First-principles data

InPd4Ca2Sb3 (#115) was studied in r²SCAN, where its D(E) averaged from about 0.4 eV below to about 0.4 eV above EF equals 0.465 states/eV per atom.